[r²SCAN] CuInGeS4 (space group I-4): shear modulus of elasticity = 22.5 GPa, E-modulus = 57.7 GPa, Poisson's ratio = 0.28, density ρ = 4.02 g/cm³, bulk modulus = 43.4 GPa, universal anisotropy = 1.2 [observed: CuInGeS4 (tetragonal): density 4.09 g/cm³ (calculated from X-ray cell)]